First-principles data

r2SCAN run on Ti2TaRe intermetallic [Fm-3m] finished: E_f = -0.10 eV/atom
r2SCAN run on lithium lanthanum gold phosphide LiLaAu2P2 [P-3m1] finished: E_f = -0.89 eV/atom
HSE06+D3 run on potassium zinc arsenide KZnAs [Pnma] finished: E_f = -0.52 eV/atom
r2SCAN run on Rb3SnP3S8 [Cmcm] finished: E_f = -0.80 eV/atom
r2SCAN run on HfTi4Ru3 intermetallic [Im-3m] finished: E_f = -0.46 eV/atom
HSE06+D3 run on PSI [Ama2] finished: E_f = -0.08 eV/atom
r2SCAN+rVV10 run on indium hafnium nitride InHf2N3 [R-3m] finished: E_f = -1.49 eV/atom
r2SCAN run on K4BaBi2 [R3m] finished: E_f = -0.66 eV/atom